Relaxed structures from a DFT study of these cases:
- an O vacancy with 2 Y in place of 2 Hf beside it near the interface of monoclinic HfO2(001) on amorphous SiO2
- an O vacancy near the interface of monoclinic HfO2(001) on amorphous SiO2

They can include metastable forms and reference structures, such as a clean host or a free molecule. Learned potentials proposed many of the starting structures, and made any amorphous part.

A periodic cell (Hf48O177Si39Y2, charge -3, net moment 1 μB), relaxed in r2SCAN:
266
Lattice="11.4649 0 0 0.1224 11.5557 0 0 0 26.6217" pbc="T T T"
O 10.588 1.758 0.136
O 0.531 4.113 0.111
O 2.89 8.632 0.078
O 7.946 8.803 0.112
O 3.496 11.288 0.099
O 1.209 6.719 0.208
O 6.143 4.18 0.282
O 2.753 2.254 0.398
O 9.609 5.291 0.539
O 0.587 9.285 0.507
O 7.468 0.242 0.601
Hf 5.704 11.394 0.723
O 5.445 7.022 0.771
Hf 3.532 6.769 0.984
Hf 10.002 8.994 0.999
Hf 7.742 4.473 1.254
Hf 9.168 0.766 1.408
Hf 0.86 2.214 1.356
Hf 4.726 3.175 1.369
Hf 0.123 5.57 1.613
Hf 2.42 10.065 1.571
O 3.62 4.88 1.743
Hf 6.827 7.965 1.71
O 1.204 0.25 1.775
O 8.276 2.661 1.784
O 5.896 9.722 1.909
O 10.654 7.358 2.027
O 5.464 1.43 2.336
O 10.133 10.645 2.39
O 7.734 6.139 2.474
O 0.894 3.853 2.589
O 3.318 8.33 2.567
O 10.659 1.708 2.732
O 8.62 8.635 2.743
O 6.269 3.988 2.809
O 1.713 6.274 2.837
O 3.88 10.928 2.774
O 3.447 2.789 3.121
O 10.301 5.103 3.229
O 8.12 0.518 3.264
O 1.251 9.694 3.27
O 5.885 7.556 3.51
Hf 0.25 0.037 3.649
Hf 7.176 2.276 3.677
Hf 2.621 4.595 3.72
Hf 9.521 6.951 3.747
Hf 4.855 9.336 3.783
Hf 3.975 1.038 4.004
Hf 8.695 10.294 4.115
Hf 10.908 3.31 4.153
Hf 6.323 5.659 4.192
Hf 1.795 7.928 4.163
O 1.997 0.641 4.487
O 8.88 2.999 4.503
O 4.335 5.327 4.503
O 6.679 9.995 4.475
O 11.256 7.496 4.627
O 5.873 1.294 5
O 1.349 3.615 5.11
O 8.226 5.93 5.11
O 10.573 10.564 5.052
O 3.662 8.236 5.17
O 11.213 1.472 5.357
O 6.637 3.763 5.351
O 8.995 8.383 5.402
O 4.402 10.707 5.369
O 2.096 6.062 5.472
O 3.599 2.118 5.758
O 10.529 4.413 5.918
O 1.38 8.995 5.932
O 8.298 11.318 5.91
O 5.966 6.569 6.06
Hf 1.65 1.692 6.315
Hf 8.522 4.026 6.331
Hf 6.299 10.957 6.316
Hf 10.889 8.595 6.402
Hf 3.946 6.288 6.451
Hf 9.935 0.397 6.731
Hf 5.322 2.699 6.666
Hf 0.813 5.008 6.832
Hf 7.713 7.346 6.797
Hf 3.13 9.621 6.793
O 6.758 9.138 7.105
O 9.039 2.243 7.151
O 4.406 4.474 7.176
O 2.233 11.446 7.16
O 11.459 6.884 7.374
O 6.256 1.05 7.637
O 1.625 3.29 7.696
O 8.599 5.644 7.732
O 10.898 10.254 7.67
O 4.006 7.918 7.768
O 7.026 3.608 7.942
O 0.115 1.211 7.97
O 4.807 10.511 7.953
O 9.391 8.155 8.062
O 2.487 5.8 8.155
O 4.105 2.24 8.276
O 8.805 0.063 8.499
O 11.07 4.633 8.548
O 1.994 9.225 8.543
O 6.694 7.053 8.651
Hf 7.859 1.87 8.909
Hf 5.696 8.843 8.956
Hf 1.159 11.103 8.982
Hf 3.44 3.994 9.088
Hf 10.265 6.457 9.103
Hf 4.675 0.591 9.399
Hf 0.074 2.83 9.355
Hf 7.143 5.197 9.353
Hf 9.392 9.845 9.367
Hf 2.493 7.458 9.51
O 5.141 4.973 9.776
O 7.441 9.5 9.752
O 2.771 0.112 9.878
O 9.558 2.359 9.908
O 11.266 10.116 10.24
O 6.588 0.904 10.286
O 1.832 3.364 10.258
O 8.978 5.35 10.326
O 0.545 6.651 10.253
O 4.408 7.771 10.329
O 7.259 3.355 10.507
O 5.228 10.218 10.51
O 0.451 1.007 10.553
O 4.265 2.425 10.658
O 9.75 7.913 10.748
O 2.946 5.636 10.826
O 1.971 8.719 11.093
O 8.978 10.998 11.132
O 11.07 3.861 11.186
O 6.829 6.236 11.397
Hf 4.847 6.066 11.518
Hf 9.064 3.609 11.563
Hf 7.022 10.542 11.615
Y 2.455 1.414 11.746
Hf 10.635 0.023 11.825
Hf 5.867 2.249 11.829
Hf 1.246 4.832 11.781
Hf 0.114 8.256 11.805
Y 3.794 9.514 11.98
Hf 8.423 7.122 12.356
O 7.586 8.851 12.418
O 4.912 4.284 12.68
O 9.573 1.688 12.805
O 2.446 3.404 12.821
O 1.493 6.897 12.827
O 11.009 9.874 12.76
O 7.148 0.644 12.938
O 7.476 3.072 13.029
O 9.207 4.995 13.04
O 4.063 7.432 13.015
O 0.694 0.723 13.202
O 4.51 1.409 13.24
O 10.45 7.088 13.236
O 5.462 10.43 13.191
O 0.32 4.753 13.546
Si 8.16 1.722 13.619
Si 3.662 3.995 13.695
Si 2.753 6.887 13.823
Si 10.47 5.555 13.903
Si 4.943 0.119 14.144
O 3.111 5.398 14.272
O 1.585 9.977 14.333
O 8.047 6.958 14.364
Si 0.789 11.423 14.541
O 4.08 3.204 15.032
O 3.865 11.071 15.061
O 10.76 11.123 15.146
O 2.436 7.67 15.213
O 8.162 1.735 15.262
O 5.926 0.541 15.368
O 10.309 5.31 15.516
O 8.941 9.161 15.545
Si 1.611 8.974 15.619
Si 8.222 7.7 15.748
O 1.498 0.581 15.767
O 11.524 8.73 15.995
Si 10.317 9.829 16.024
Si 6.855 1.504 16.228
Si 2.898 11.282 16.312
O 6.771 7.862 16.43
Si 4.638 3.614 16.475
O 6.089 2.894 16.635
O 4.708 5.226 16.646
O 2.367 9.81 16.799
Si 10.228 5.844 17.027
O 9.056 6.949 16.964
O 0.168 6.519 17.475
O 10.149 10.323 17.541
O 3.476 0.482 17.551
O 7.215 0.79 17.645
O 3.532 3.117 17.553
O 4.56 7.758 17.645
Si 4.194 6.183 17.849
Si 6.078 8.345 17.78
O 6.33 9.928 17.857
O 2.625 6.041 18.128
O 9.982 4.714 18.217
Si 3.092 1.818 18.383
O 1.51 1.785 18.701
Si 1.18 6.399 18.717
Si 7.014 11.137 18.683
O 5.015 5.647 19.142
Si 10.022 10.641 19.096
O 6.631 7.726 19.192
O 10.739 0.426 19.412
O 8.429 10.777 19.418
O 1.244 7.774 19.547
O 3.96 1.844 19.733
Si 10.694 4.421 19.674
O 0.637 5.227 19.694
Si 0.385 1.513 19.838
O 5.89 11.448 19.801
O 11.011 2.876 19.991
Si 6.12 6.429 20.013
O 10.7 9.456 19.978
O 7.371 5.466 20.303
O 1.798 10.155 20.421
Si 0.697 8.953 20.483
Si 4.803 0.842 20.67
O 9.786 4.903 20.924
O 1.17 1.025 21.19
O 5.397 6.796 21.426
O 3.665 0.018 21.517
O 5.859 1.712 21.514
Si 8.314 5.044 21.548
Si 2.184 11.255 21.567
O 5.208 4.182 21.956
O 0.575 8.475 22.028
O 7.744 3.619 22.137
Si 6.247 3.009 22.379
Si 5.007 5.686 22.544
O 8.282 6.23 22.668
O 1.724 10.599 22.991
O 3.525 5.816 23.102
Si 0.752 9.326 23.405
O 6.002 5.823 23.808
O 6.071 2.486 23.901
O 10.771 9.811 23.907
Si 7.384 6.612 23.99
O 7.088 8.166 24.255
O 10.128 0.695 24.358
O 1.687 4.732 24.395
O 11.367 2.906 24.478
O 8.285 10.38 24.489
O 3.579 1.36 24.56
Si 3.213 5.171 24.578
O 1.339 8.401 24.586
O 10.666 5.404 24.763
Si 9.81 10.752 24.802
Si 4.808 2.402 24.902
O 4.116 3.854 24.878
Si 0.344 4.321 25.129
Si 11.181 1.518 25.251
O 8.139 6.011 25.284
Si 7.274 9.403 25.319
O 1.172 0.792 25.505
O 3.505 6.21 25.713
O 5.943 10.186 25.721
Si 9.68 6.179 25.782
Si 2.75 0.999 25.928
O 10.156 7.683 25.994
Si 1.389 8.202 26.198
O 5.246 1.832 26.363
O 9.984 10.715 26.409

A periodic cell (Hf48O177Si39Y2, charge -2), relaxed in r2SCAN:
266
Lattice="11.4649 0 0 0.1224 11.5557 0 0 0 26.6217" pbc="T T T"
O 10.522 1.799 0.109
O 0.532 4.061 0.061
O 2.891 8.629 0.079
O 7.951 8.819 0.122
O 3.469 11.303 0.082
O 1.183 6.713 0.2
O 6.182 4.162 0.285
O 2.775 2.283 0.471
O 9.646 5.287 0.521
O 0.595 9.289 0.502
O 7.462 0.234 0.615
O 5.483 7.025 0.721
Hf 5.682 11.387 0.729
Hf 3.583 6.779 0.958
Hf 10.009 8.995 0.998
Hf 0.797 2.208 1.242
Hf 7.777 4.473 1.253
Hf 9.13 0.76 1.416
Hf 4.747 3.186 1.379
Hf 0.151 5.566 1.605
Hf 2.414 10.068 1.561
O 3.646 4.902 1.742
Hf 6.842 7.964 1.708
O 1.216 0.291 1.773
O 8.331 2.665 1.804
O 5.893 9.713 1.904
O 10.661 7.342 2.016
O 5.484 1.424 2.337
O 10.142 10.66 2.393
O 0.924 3.75 2.543
O 7.754 6.141 2.463
O 3.303 8.321 2.56
O 10.834 1.714 2.748
O 8.635 8.636 2.74
O 3.885 10.929 2.749
O 6.3 3.988 2.807
O 1.686 6.235 2.853
O 3.522 2.818 3.151
O 10.329 5.089 3.21
O 8.149 0.53 3.275
O 1.253 9.696 3.263
O 5.878 7.545 3.49
Hf 7.173 2.282 3.697
Hf 2.641 4.587 3.724
Hf 9.524 6.949 3.746
Hf 0.35 11.532 3.678
Hf 4.848 9.329 3.777
Hf 3.981 1.036 4
Hf 8.681 10.283 4.131
Hf 10.895 3.34 4.177
Hf 6.328 5.658 4.196
Hf 1.797 7.906 4.173
O 1.957 0.713 4.409
O 8.891 2.998 4.504
O 4.34 5.326 4.503
O 6.67 9.991 4.467
O 11.255 7.49 4.621
O 5.873 1.29 4.999
O 1.335 3.627 5.089
O 8.234 5.924 5.099
O 10.568 10.543 5.053
O 3.663 8.235 5.165
O 6.642 3.754 5.349
O 4.387 10.714 5.347
O 11.194 1.459 5.354
O 8.993 8.379 5.393
O 2.103 6.066 5.47
O 3.59 2.091 5.759
O 10.524 4.42 5.923
O 1.375 8.989 5.917
O 8.291 11.305 5.912
O 5.971 6.564 6.054
Hf 1.634 1.693 6.313
Hf 6.284 10.956 6.322
Hf 8.512 4.026 6.351
Hf 10.885 8.589 6.409
Hf 3.949 6.285 6.462
Hf 5.312 2.692 6.676
Hf 9.922 0.4 6.75
Hf 0.817 5.016 6.848
Hf 7.71 7.347 6.806
Hf 3.125 9.618 6.797
O 6.75 9.136 7.097
O 2.208 11.438 7.12
O 9.03 2.243 7.152
O 4.404 4.47 7.172
O 11.457 6.884 7.371
O 6.256 1.044 7.635
O 1.619 3.283 7.681
O 8.592 5.64 7.731
O 10.889 10.249 7.665
O 4.005 7.914 7.765
O 7.018 3.605 7.945
O 4.796 10.508 7.94
O 0.107 1.211 7.965
O 9.387 8.151 8.056
O 2.484 5.796 8.15
O 4.103 2.24 8.274
O 8.803 0.065 8.505
O 11.073 4.636 8.548
O 1.991 9.225 8.533
O 6.691 7.054 8.648
Hf 7.85 1.87 8.923
Hf 5.686 8.842 8.96
Hf 1.146 11.101 8.978
Hf 3.442 3.99 9.1
Hf 10.263 6.458 9.114
Hf 4.666 0.59 9.409
Hf 0.069 2.828 9.363
Hf 7.139 5.198 9.366
Hf 9.386 9.839 9.377
Hf 2.487 7.458 9.52
O 7.433 9.502 9.744
O 5.138 4.973 9.777
O 2.756 0.124 9.851
O 9.553 2.365 9.905
O 0.545 6.667 10.237
O 11.264 10.118 10.234
O 6.581 0.905 10.292
O 1.831 3.358 10.255
O 8.98 5.35 10.327
O 4.407 7.766 10.332
O 0.441 1.006 10.548
O 7.257 3.356 10.512
O 5.218 10.216 10.507
O 4.265 2.427 10.653
O 9.747 7.916 10.743
O 2.943 5.63 10.824
O 1.972 8.721 11.091
O 8.974 10.993 11.132
O 11.071 3.861 11.188
O 6.826 6.228 11.397
Hf 4.843 6.062 11.527
Hf 9.064 3.607 11.575
Hf 7.017 10.54 11.617
Y 2.453 1.403 11.744
Hf 10.631 0.022 11.829
Hf 5.863 2.253 11.839
Hf 1.252 4.816 11.8
Hf 0.113 8.25 11.807
Y 3.795 9.508 11.995
Hf 8.42 7.12 12.367
O 7.577 8.846 12.408
O 4.91 4.272 12.678
O 9.568 1.689 12.802
O 2.446 3.39 12.821
O 1.493 6.882 12.815
O 11.003 9.868 12.752
O 7.143 0.646 12.933
O 7.474 3.071 13.032
O 9.204 4.994 13.045
O 4.058 7.423 13.018
O 0.698 0.713 13.194
O 4.51 1.406 13.237
O 10.451 7.082 13.228
O 5.465 10.433 13.186
Si 8.157 1.719 13.624
O 0.315 4.744 13.554
Si 3.662 3.981 13.7
Si 2.745 6.877 13.824
Si 10.468 5.553 13.911
Si 4.946 0.118 14.146
O 3.105 5.386 14.263
O 1.583 9.968 14.325
O 8.057 6.97 14.367
Si 0.793 11.418 14.538
O 4.081 3.195 15.036
O 3.865 11.063 15.052
O 10.76 11.125 15.133
O 2.42 7.658 15.209
O 8.161 1.729 15.264
O 5.925 0.541 15.368
O 10.308 5.319 15.522
Si 1.604 8.969 15.617
O 8.935 9.175 15.556
O 1.503 0.575 15.761
Si 8.224 7.709 15.757
O 11.517 8.735 15.993
Si 10.316 9.841 16.027
Si 6.854 1.5 16.235
Si 2.902 11.274 16.309
O 6.769 7.861 16.429
Si 4.636 3.607 16.482
O 6.089 2.89 16.639
O 4.703 5.218 16.647
O 2.368 9.803 16.791
Si 10.231 5.853 17.036
O 9.06 6.96 16.97
O 3.482 0.473 17.546
O 0.174 6.527 17.478
O 10.167 10.35 17.541
O 3.531 3.107 17.558
O 4.558 7.751 17.646
O 7.21 0.784 17.651
Si 6.075 8.342 17.779
Si 4.194 6.176 17.852
O 6.321 9.925 17.858
O 2.628 6.033 18.135
O 9.985 4.725 18.225
Si 3.093 1.804 18.384
O 1.512 1.762 18.705
Si 1.186 6.406 18.72
Si 7.011 11.129 18.687
O 5.02 5.641 19.143
Si 10.023 10.646 19.1
O 6.635 7.723 19.19
O 10.728 0.433 19.442
O 8.428 10.765 19.415
O 1.261 7.786 19.543
O 3.96 1.829 19.736
Si 10.701 4.43 19.679
O 0.637 5.245 19.707
Si 0.385 1.515 19.847
O 5.892 11.435 19.813
O 11.027 2.887 19.994
Si 6.125 6.426 20.01
O 10.706 9.456 19.973
O 7.374 5.463 20.309
O 1.801 10.165 20.436
Si 0.704 8.959 20.477
Si 4.804 0.833 20.676
O 9.792 4.902 20.936
O 1.171 1.035 21.206
O 5.405 6.793 21.427
O 3.666 0.022 21.54
O 5.861 1.707 21.518
Si 8.318 5.042 21.55
Si 2.183 11.266 21.579
O 5.211 4.178 21.968
O 0.58 8.477 22.026
O 7.749 3.618 22.146
Si 6.254 3.004 22.376
Si 5.014 5.685 22.542
O 8.283 6.226 22.675
O 1.711 10.614 23.009
O 3.528 5.809 23.098
Si 0.754 9.322 23.4
O 5.998 5.828 23.817
O 6.076 2.481 23.904
O 10.774 9.79 23.926
Si 7.385 6.608 23.993
O 10.129 0.673 24.331
O 7.09 8.162 24.271
O 11.251 2.95 24.424
O 1.708 4.657 24.369
O 8.282 10.383 24.502
O 3.552 1.41 24.574
Si 3.217 5.162 24.566
O 1.346 8.395 24.583
O 10.709 5.469 24.752
Si 9.811 10.734 24.806
Si 4.82 2.417 24.905
O 4.149 3.878 24.916
Si 0.332 4.33 25.078
Si 11.11 1.57 25.21
O 8.152 6.01 25.288
Si 7.27 9.403 25.325
O 1.142 0.997 25.623
O 3.46 6.218 25.701
O 5.941 10.19 25.733
Si 9.692 6.198 25.775
Si 2.768 1.061 25.962
O 10.148 7.707 25.996
Si 1.391 8.195 26.191
O 5.233 1.825 26.367
O 9.989 10.731 26.416

A periodic cell (Hf48O177Si39Y2, charge -2), relaxed in r2SCAN:
266
Lattice="11.4649 0 0 0.1224 11.5557 0 0 0 26.6217" pbc="T T T"
O 0.528 4.087 0.042
O 10.486 1.829 0.086
O 2.868 8.643 0.083
O 7.928 8.832 0.102
O 3.448 11.316 0.073
O 1.164 6.727 0.193
O 6.142 4.172 0.282
O 2.76 2.294 0.477
O 9.632 5.29 0.52
O 0.572 9.308 0.506
O 7.441 0.247 0.608
Hf 5.668 11.406 0.714
O 5.427 7.019 0.762
Hf 3.515 6.78 0.979
Hf 9.983 9.014 0.985
Hf 0.772 2.234 1.228
Hf 7.747 4.485 1.236
Hf 9.119 0.782 1.401
Hf 4.726 3.194 1.389
Hf 0.121 5.569 1.587
Hf 2.401 10.1 1.553
O 3.603 4.887 1.731
Hf 6.814 7.975 1.681
O 1.183 0.31 1.758
O 8.286 2.679 1.783
O 5.866 9.726 1.884
O 10.621 7.349 1.986
O 5.473 1.441 2.348
O 7.741 6.158 2.449
O 10.128 10.676 2.384
O 0.92 3.778 2.544
O 3.296 8.355 2.556
O 10.758 1.745 2.71
O 8.607 8.662 2.719
O 3.868 10.974 2.746
O 6.283 4.016 2.805
O 1.695 6.281 2.791
O 3.554 2.858 3.224
O 10.331 5.119 3.227
O 8.136 0.554 3.274
O 1.249 9.738 3.261
O 5.891 7.584 3.493
Hf 0.209 0.019 3.644
Hf 7.142 2.294 3.685
Hf 2.616 4.622 3.702
Hf 9.494 6.971 3.717
Hf 4.838 9.358 3.748
Hf 3.973 1.052 4.032
Hf 10.866 3.345 4.149
Hf 1.774 7.935 4.129
Hf 8.669 10.301 4.103
Hf 6.317 5.685 4.176
O 1.945 0.78 4.393
O 8.855 3.039 4.481
O 4.322 5.402 4.453
O 6.655 10.026 4.453
O 11.229 7.551 4.552
O 5.872 1.316 5.025
O 10.556 10.554 5.032
O 1.32 3.633 5.088
O 8.223 5.933 5.096
O 3.652 8.252 5.145
O 11.155 1.472 5.316
O 4.372 10.731 5.33
O 6.602 3.784 5.368
O 2.065 6.079 5.401
O 8.96 8.392 5.371
O 3.599 2.03 5.898
O 10.502 4.383 5.935
O 1.363 8.966 5.904
O 8.281 11.302 5.916
O 5.958 6.595 6.042
Hf 1.595 1.722 6.288
Hf 8.484 4.048 6.336
Hf 6.276 10.964 6.302
Hf 3.925 6.362 6.385
Hf 10.86 8.615 6.352
Hf 9.91 0.413 6.708
Hf 5.314 2.746 6.722
Hf 3.109 9.646 6.75
Hf 0.783 5.046 6.789
Hf 7.697 7.359 6.793
O 2.125 11.429 7.022
O 8.972 2.232 7.109
O 4.358 4.53 7.103
O 6.748 9.147 7.11
O 11.339 6.853 7.236
O 10.876 10.271 7.63
O 6.215 1.042 7.656
O 1.661 3.335 7.687
O 8.573 5.652 7.732
O 4.013 7.957 7.747
O 0.102 1.28 7.923
O 4.785 10.509 7.905
O 7.02 3.624 7.969
O 2.444 5.905 8.042
O 9.368 8.179 8.042
O 8.823 0.079 8.511
O 4.287 2.444 8.531
O 1.981 9.268 8.483
O 11.133 4.676 8.578
O 6.681 7.055 8.658
Hf 7.902 1.878 8.908
Hf 1.099 11.105 8.898
Hf 3.34 4.216 8.984
Hf 5.663 8.835 8.967
Hf 10.244 6.49 9.069
Hf 4.702 0.586 9.315
Hf 0.166 2.87 9.36
Hf 7.117 5.219 9.393
Hf 9.374 9.834 9.355
Hf 2.483 7.558 9.485
O 2.734 0.178 9.632
O 9.617 2.452 9.849
O 5.117 4.944 9.8
O 7.418 9.485 9.772
O 0.522 6.974 9.977
O 11.245 10.079 10.193
O 6.65 0.866 10.271
O 1.994 3.252 10.265
O 8.985 5.348 10.333
O 4.431 7.734 10.339
O 0.385 0.968 10.496
O 7.319 3.34 10.526
O 5.203 10.3 10.487
O 2.875 5.615 10.685
O 9.689 7.883 10.772
O 4.388 1.65 11.042
O 2.01 8.765 11.085
O 8.977 10.957 11.139
O 11.232 3.858 11.239
O 6.771 6.207 11.457
Y 2.312 1.212 11.638
Hf 9.2 3.646 11.557
Hf 4.765 6.009 11.581
Hf 7.042 10.509 11.61
Hf 0.129 8.209 11.733
Hf 6.116 2.246 11.813
Hf 10.762 11.51 11.818
Hf 1.509 4.605 11.992
Y 3.808 9.566 12.012
O 5.077 4.013 12.442
Hf 8.407 7.099 12.398
O 7.541 8.836 12.477
O 1.503 6.812 12.655
O 11.038 9.811 12.719
O 9.681 1.648 12.81
O 7.233 0.708 12.901
O 2.534 3.037 12.881
O 9.338 5.01 13.027
O 4.07 7.545 13.02
O 7.666 3.11 13.053
O 5.418 10.737 13.091
O 0.703 0.578 13.205
O 10.498 7.109 13.277
O 3.296 5.258 13.405
Si 3.948 3.497 13.537
Si 8.285 1.731 13.639
O 4.802 1.836 13.57
Si 2.775 6.79 13.645
O 0.431 4.742 13.652
Si 10.569 5.576 13.931
Si 4.987 0.311 14.201
O 1.659 9.775 14.255
O 8.012 6.87 14.388
Si 0.777 11.19 14.486
O 3.794 11.357 14.974
O 3.957 3.562 15.128
O 2.39 7.365 15.124
O 10.731 10.906 15.05
O 8.216 1.704 15.277
O 6.03 0.403 15.436
O 10.356 5.315 15.535
Si 1.73 8.781 15.556
O 9.033 8.954 15.627
O 1.357 0.295 15.825
Si 8.196 7.564 15.803
O 0.202 8.661 16.067
Si 10.39 9.682 16.053
Si 6.906 1.471 16.246
Si 2.889 11.198 16.285
O 6.092 2.863 16.53
Si 4.671 3.661 16.539
O 6.749 7.849 16.453
O 2.647 9.612 16.623
O 4.819 5.245 16.831
O 8.935 6.743 17.031
Si 10.204 5.75 17.074
O 10.22 10.272 17.535
O 3.395 0.397 17.561
O 3.6 3.051 17.584
O 0.088 6.506 17.566
O 7.234 0.82 17.699
O 4.557 7.778 17.717
Si 6.084 8.351 17.812
O 6.361 9.934 17.867
Si 4.182 6.214 17.961
O 2.596 6.034 18.101
O 10.015 4.582 18.232
Si 3.094 1.76 18.388
O 1.515 1.812 18.711
Si 7.053 11.129 18.708
Si 1.162 6.361 18.751
Si 10.072 10.607 19.087
O 6.645 7.737 19.225
O 4.915 5.733 19.322
O 10.788 0.392 19.403
O 8.48 10.753 19.402
O 1.272 7.726 19.592
O 3.962 1.746 19.735
Si 10.708 4.36 19.71
O 0.652 5.169 19.721
Si 0.412 1.487 19.857
O 5.951 11.415 19.856
O 10.735 9.426 19.982
O 11.019 2.827 20.081
Si 6.124 6.473 20.089
O 7.359 5.471 20.322
O 1.838 10.108 20.45
Si 0.722 8.92 20.503
Si 4.826 0.795 20.698
O 9.781 4.89 20.93
O 1.216 0.988 21.194
O 5.842 1.724 21.528
O 5.483 6.857 21.536
Si 8.311 5.036 21.557
Si 2.217 11.219 21.587
O 3.824 11.523 21.561
O 5.217 4.213 21.981
O 7.743 3.61 22.145
O 0.574 8.456 22.05
Si 6.24 3.019 22.386
Si 5.028 5.71 22.591
O 8.274 6.21 22.694
O 1.723 10.592 23.017
O 3.532 5.847 23.111
Si 0.745 9.32 23.412
O 6.057 2.497 23.912
O 5.998 5.809 23.879
O 10.765 9.808 23.918
Si 7.377 6.611 24.009
O 10.118 0.691 24.313
O 1.685 4.699 24.342
O 7.079 8.17 24.257
O 11.252 2.966 24.406
O 8.27 10.396 24.481
O 3.531 1.425 24.574
Si 3.195 5.187 24.569
O 1.327 8.396 24.594
O 10.681 5.478 24.742
Si 9.797 10.755 24.791
Si 4.795 2.435 24.909
O 4.115 3.89 24.904
Si 0.319 4.35 25.061
Si 11.094 1.59 25.2
O 8.136 6.028 25.314
Si 7.254 9.419 25.305
O 1.122 1.006 25.617
O 3.441 6.226 25.715
O 5.925 10.208 25.712
Si 9.683 6.212 25.78
Si 2.745 1.076 25.961
O 10.136 7.723 25.983
Si 1.368 8.212 26.2
O 5.21 1.837 26.369
O 9.97 10.751 26.401
